Simulation summary

We ran PBEsol on r2SCAN+rVV10 geometries on anatase-type TiO₂ containing 1 oxygen vacancy and 2 Ti-site Al for every 8 formula units (lowest arrangement found, (001) film at 0% biaxial strain, space group P-1, the ideal anatase cell's axes a ≤ b) (remark: not checked against measurements; the anatase cell is partly reconstructed) and found that its average aluminum Born charge along a is 3.39 e, its average Born effective charge of Al along the b axis is 2.79 e, its average Born effective charge of Al along the c axis is 3.63 e, its average titanium Born charge along a is 5.12 e, its average Born effective charge of Ti along the b axis is 5.16 e and its average Born effective charge of Ti along the c axis is 4.95 e.

We ran TASK on oxygen vacancy (V_O) in the vicinity of the Al₂O₃/Al₀.₂₅Ga₀.₇₅N(0001) interface (a-Al₂O₃/Al₀.₂₅Ga₀.₇₅N(0001) Ga-face, interface 1, 3.0 Å into the a-Al₂O₃, site bonded to 4 Al) (remark: one site in one model; a lower structure may be missing; the same calculation in HSE06 missed its lab check) and found that its +2/+1 trap level above the Al₀.₂₅Ga₀.₇₅N valence band edge is 2.98 eV.

When the splitting of adsorbed CH₂CHCH into adsorbed CHCHCH and one hydrogen adatom on the silicon-terminated (10-11) plane of hexagonal MoSi₂ is calculated with RPBE//rev-vdW-DF2 (remark: not checked against measurements), the reaction energy at infinite separation of the adsorbed species is -0.32 eV.

When the dissociation of gaseous GeH₃(CF₃)⁺ into GeH₂(CF₃) and H⁺ is calculated with ωB97M-V//ωB97X-D3(BJ) (remark: not checked against measurements), the dissociation energy D_0 is 6.60 eV.

When the dissociation of SiCl₂OCH(CH₂N(CH₃)₂)(CH₃)* into SiClOCH(CH₂N(CH₃)₂)(CH₃)* and Cl* on Si-terminated NiSi₂(111) is calculated with RPBE//rev-vdW-DF2, the activation energy from the adsorbed reactant is 0.85 eV.

When a freestanding [111]-oriented nanowire, 0.8 nm in diameter, of metallic rhodium (Rh) (Fm-3m) (periodic cell containing 24 atoms) is calculated with RPBE on rescaled r2SCAN geometries, the electronic density of states at the Fermi energy, N(E_F) is 1.72 states/(eV atom).

We ran optB86b-vdW on r2SCAN geometries on Al diffusing by the vacancy mechanism in TiTaN₂ (I4₁/amd) (atomically ordered alloy, impurity substituting for nitrogen and paired with a vacant nitrogen site) (remark: the same calculation in r2SCAN missed its lab check) and found that its diffusion activation energy at constant vacancy concentration is 1.03 eV.

When wurtzite Al₀.₆₇Sc₀.₃₃N doped with 16.7% B on the cation sites ((0001) epitaxial film, -2% biaxial strain, alloy modeled by one Al₂₄Sc₁₆B₈N₄₈ SQS) is calculated with r2SCAN+rVV10, the theoretical density is 3.446 g/cm^3, the effective frequency of polar phonons polarised perpendicular to c is 596 cm⁻¹ and the ω_eff,∥ of the polar phonons (∥ c) is 452 cm⁻¹.

When the reaction Ru(CO)2* → Ru(CO)* + CO* on Ru/Si-terminated CsCl-type RuSi(110) is calculated with r2SCAN+rVV10//rev-vdW-DF2 (remark: the same calculation in rev-vdW-DF2 missed its lab check), the activation energy from the adsorbed reactant is 0.71 eV.

When the (210) surface of TiSi (Pnma) (outer planes as cut: Si2/Si2/Ti2/Ti2 at depths of 0.0/1.6/1.8/2.3 Å, axes: 6.5 × 3.6 × 5.0 Å) is calculated with r2SCAN+rVV10//rev-vdW-DF2 (remark: not checked against measurements), the surface energy γ (at mid-range chemical potentials) is 2.38 J/m2.

We ran RPBE on r2SCAN geometries on La replacing W at the peak of the γ-surface path for a 1/2[11-1] displacement on (112) in tungsten (W) (Im-3m) (remark: not checked against measurements) and found that its segregation energy at the site closest to the fault plane (negative = bound) is -1.738 eV.

When the surface reaction CHCHCCH₂O(ads) + O(ads) → CCHCCH₂O(ads) + OH(ads) on Ru(10-11) is calculated with optB88-vdW//rev-vdW-DF2 (remark: not checked against measurements), the reaction energy at infinite separation of the adsorbed species is 0.56 eV.

When Mo2N (I41/amd) (r2SCAN structure) is calculated with HSE06 + Boltzmann transport with a constant relaxation time (remark: the same calculation in r2SCAN missed its lab check on Hall coefficients for a constant mean free path; the lattice has imaginary phonons at 295 K in one or more functionals), the low-field Hall coefficient R_0 for H ∥ a at T = 295 K is -1.00 ×10⁻¹⁰ m³/C, the weak-field ordinary Hall constant at 295 K for a c-axis field (positive if hole-like) is -1.26 ×10⁻¹⁰ m³/C and the direction-averaged ordinary low-field Hall coefficient R_H at 295 K (negative for electrons) is -1.09 ×10⁻¹⁰ m³/C.

When a Zn atom (with a share of the trapped electrons; neighbours O at 1.99, 2.13 and 2.22 Å; nearest metal Zn at 2.51 Å; 2.69 Å from the defect) at interstitial H (charge -1; as a hydroxyl; nearest metals Zn at 2.5 Å, Zn at 2.6 Å, Zn at 2.7 Å, Ga at 2.8 Å and Ga at 2.8 Å) in amorphous In-Ga-Zn oxide (In:Ga:Zn = 1:3:6) is calculated with LAK on r2SCAN geometries (remark: such values missed their lab check; a learned potential made the glass; metals trap two of the electrons, and in HSE06 such forms are almost never as stable as charge +1), the ⁶⁷Zn C_Q is 29.0 MHz and the EFG asymmetry parameter η is 0.63.

We ran DD-PBE0 on r2SCAN+rVV10 geometries on anatase-type TiO₂ containing 1 titanium vacancy and 4 O-site F for every 16 formula units (lowest-energy configuration found, zero stress, space group C2) (remark: not checked against measurements) and found that its computed VBM–CBM gap is 3.68 eV.

When the reaction Si-O + NH3 → Si-NH2 + H-O of one molecule with one Si-O bond in SiO₂ with an amorphous structure (representative scissile bond of 1.61 Å, attacked Si center 4-fold coordinated by O, departing O 2-fold by Si with a bond angle of 158°) is calculated with r2SCAN on r2SCAN+rVV10 geometries (remark: barely checked against measurements; a learned potential made the glass; probably about 0.2 eV too low, to judge by coupled cluster on molecules), the saddle-point energy (isolated molecule + pristine glass taken as zero) is 1.93 eV.

We ran r²SCAN on lithium-intercalated graphite (LiC₆) (after r2SCAN structural relaxation) and found that its product of bulk resistivity and electron mean free path for current along a, with constant mean free path is 9.39 ×10⁻¹⁶ Ω m², its resistivity–mean free path product for transport along c, constant-λ approximation is 40.5 ×10⁻¹⁶ Ω m² and its resistivity × mean free path (constant MFP, based on direction-averaged conductivity) is 12.6 ×10⁻¹⁶ Ω m².

We ran r2SCAN + SOC + Boltzmann transport with a constant relaxation time on LaMgRh (Pnma) (r2SCAN structure, axes b < a < c) (remark: the same calculation in r2SCAN missed its lab check on Hall coefficients for a constant mean free path; so anisotropic that a polycrystal's value can lie far from the mean) and found that its low-field Hall coefficient R_0 for H ∥ a at T = 295 K is -1.06 ×10⁻¹⁰ m³/C, its ordinary Hall coefficient for B ∥ b and ω_cτ ≪ 1 at 295 K (R_H < 0 for electrons) is -3.98 ×10⁻¹⁰ m³/C, its weak-field ordinary Hall constant at 295 K for a c-axis field (positive if hole-like) is 3.08 ×10⁻¹⁰ m³/C and its direction-averaged ordinary low-field Hall coefficient R_H at 295 K (negative for electrons) is -0.654 ×10⁻¹⁰ m³/C.

When the reaction [C4H12NSi]H* + Hf(NMe2)4 → [C4H12NSi]Hf(NMe2)3* + HNMe2 (Hf(NMe2)4 = tetrakis(dimethylamido)hafnium) at a full inhibitor layer of bis(dimethylamino)dimethylsilane (bound by SiMe2(NMe2)2 + 2 H* → SiC4H13N* + C2H7N; 2.0 per nm²) on W native oxide, modeled as a-WO₃ with 4.1 OH/nm² (10 Pa gas pressure, 1.46 nm² cell) is calculated with transition-state theory on HSE06-D3(BJ)//r2SCAN+rVV10 (remark: not checked against measurements; a structure isn't fully relaxed; from a constrained structure, not a true saddle; one patch of a glass that a learned potential made; other bonds change too; the reference layer relaxed to a lower form; with estimated vibrations), the decadic logarithm of the reverse reaction rate constant, k in s⁻¹, at 250 °C is -6.3 and the base-10 logarithm of the reactive sticking coefficient, 250 °C is -19.1.

We ran RPBE on r2SCAN geometries on Ag migration by the vacancy mechanism in NiAl (Pm-3m) (on Ni's site, paired with a vacancy of Ni) (remark: not checked against measurements) and found that its binding energy of the solute–vacancy pair (positive values mean binding) is 0.07 eV.

We ran PBE0-D3(BJ) on gaseous MgCp2(NHMe2) and found that its shortest Mg-C distance, centre to ligand is 2.313 Å, its longest Mg-C bond length, centre to ligand is 3.341 Å, its d_Mg-N (central atom-ligand bond) is 2.131 Å, its q(Mg) of the central atom, IAO is 1.68 e and its net Bader charge on the Mg center is 1.69 e.

We ran LAK on r2SCAN geometries on an In atom (with a share of the trapped electrons; neighbours O at 2.12, 2.20, 2.30 and 2.44 Å; nearest metal Zn at 2.60 Å; 1.69 Å from the defect) at an O vacancy (charge 0; the missing O was bonded to 1 In, 1 Ga and 1 Zn; nearest metals Zn at 1.7 Å, In at 1.7 Å, Ga at 2.8 Å, In at 3.1 Å and Ga at 3.3 Å) in a-InGaZnO₄ at a low density of 5.24 g/cm³ (remark: such values missed their lab check, which had only other elements; a learned potential made the glass; the sign means little, as η is near 1) and found that its ¹¹⁵In NQCC (C_Q) is 287 MHz and its EFG asymmetry parameter η is 0.92.

When the reaction BuNH2* → BuNH2 at a full inhibitor layer of butylamine (bound by BuNH2 + OH* → C4H10N* + H2O; 3.6 per nm²) on amorphous Al₂O₃ with 7.2×10¹⁴ OH/cm² (supercell area of 1.11 nm²) is calculated with transition-state theory on optB88-vdW//r2SCAN+rVV10 (remark: r2SCAN+rVV10 missed its lab check on layers' densities and losses; no saddle was found; one patch of a glass that a learned potential made; other bonds change too; the loss may only thin the layer; the slab has a lower form), the lg(r_net / s⁻¹) per site, competing pathways excluded, T = 150 °C is 3.4, the lg(r_net / s⁻¹) per site, competing pathways excluded, T = 250 °C is 5.8, the lg(r_net / s⁻¹) per site, competing pathways excluded, T = 350 °C is 7.5 and the lg(r_net / s⁻¹) per site, competing pathways excluded, T = 450 °C is 8.7.

We ran r2SCAN+rVV10 on 1,3-dimethylimidazol-2-ylidene adsorbed on Mo(110), with half a layer of O in threefold hollows (2×1) (adsorbed as the whole molecule, 0.89 per square nanometre) and found that its net charge of the adsorbed species by Bader partitioning is 0.13 e and its adsorbate-induced work function change is -1.72 eV.

We ran r2SCAN+rVV10 on HfO₂:Sc (Pca2₁, 6.25% cation-site substitution, 1.56% of O sites vacant for charge balance) ((001) epitaxial film, 0% biaxial strain, alloy modeled by one Hf₃₀Sc₂O₆₃ SQS) (remark: not checked against measurements) and found that its ε_r^S (static, mean) is 20.8, its out-of-plane static relative permittivity of the film, strain-clamped is 21.7, its mean electronic dielectric constant is 4.70, its static relative permittivity ε_r along the long axis a at constant strain is 18.5, its ε_22(0), electronic plus ionic, at fixed strain is 22.1 and its polar-axis (c) static dielectric constant, strain-clamped is 21.7.

We ran HSE06 on Cl interstitial in 2:1:2 (In:Ga:Zn) amorphous In-Ga-Zn oxide (mean over sites, E_F = E_c, versus ½Cl₂) (remark: a learned potential made the glass; not checked against measurements) and found that its energy of formation for charge state -1 is -0.61 eV.

We ran ωB97X-D3(BJ) on the gas-phase abstraction Pt(acac)2 + H → Pt(CH3C(O)CHC(CH2)O)(acac) + H2 (acac: acetylacetonate) and found that its S(TS) − S(separated reactants) at 298 K and 1 bar on the doublet spin surface is -83.2 J/(mol K) and its change in zero-point energy on going from the free reactants to the doublet transition state is -6.6 kJ/mol.

We ran ωB97M-V//ωB97X-D3(BJ) on the SiH₃CH₂CH₂SiH₂⁺ + H dissociation pathway of isolated (CH₂SiH₃)₂⁺ (parent molecule: 1,4-disilabutane) (remark: not checked against measurements) and found that its dissociation energy D_0 is 0.98 eV.

We ran PBEsol + Landauer transport on the Mo-terminated A15 Mo3Al(001) / 7 atomic planes of Ta-terminated rock-salt TaN(111) / Mo-terminated A15 Mo3Al(001) junction (listed from the bottom up, matched at 5:15:5 surface cells, strained by up to 2.1%, each crystal's close-packed rows turned from the last one's by 13° then 13°) (remark: the same calculation in r2SCAN missed its lab check on sharp joins of pure metals; an idealized interface; a lower structure may exist) and found that its ASR (area-specific resistance) is 4.09 fΩ m², its mean electron reflection probability is 69.8 % and its specific Landauer conductance (per unit area) is 0.1705 ×10¹⁵ S/m².

When the reaction O-H* + Ir(acac)3 → O-Ir(acac)2* + Hacac (first ligand exchange) on monoclinic HfO₂(-111) ALD starting surface with 2.3 terminal hydroxyls and 2.3 bridging hydroxyls (OH) per nm² (surface supercell of 1.31 nm²) is calculated with r2SCAN+rVV10 (remark: a structure isn't fully relaxed; crowded by its periodic images), the ZPE contribution to the saddle-point energy relative to the separated reactants is -0.02 eV.

When the reaction O-H* + Ru(tmm)(CO)3 → O-Ru(CO)3(tmm·H)* (Ru(tmm)(CO)3 = tricarbonyl(trimethylenemethane)ruthenium) at a full inhibitor layer of butanethiol (bound by BuSH + OH* → C4H9S* + H2O; 3.8 per nm²), less one molecule per cell, on disordered RuO₂ layer on Ru(0001), with 3.8 OH per nm² (a model of ruthenium's native oxide) (10 Pa gas pressure, 1.57 nm² cell) is calculated with transition-state theory on r2SCAN+rVV10 (remark: not checked against measurements; a higher saddle may lie on the way; an unconfirmed saddle; one patch of a glass that a learned potential made; the reference layer relaxed to a lower form; with estimated vibrations), the log10 of the pre-exponential factor for the reaction from the adsorbed state in s⁻¹ at 250 °C is 12.4 and the common logarithm of the forward reaction rate coefficient (per second, from the adsorbed state) at 250 °C is -4.5.

We ran HSE06 on ThCr2Si2-type SrPd2Sb2 (I4/mmm) (r2SCAN structure) and found that its product of bulk resistivity and electron mean free path for current along a, with constant mean free path is 18.3 ×10⁻¹⁶ Ω m², its resistivity–mean free path product for transport along c, constant-λ approximation is 11.8 ×10⁻¹⁶ Ω m² and its resistivity × mean free path (constant MFP, based on direction-averaged conductivity) is 15.4 ×10⁻¹⁶ Ω m².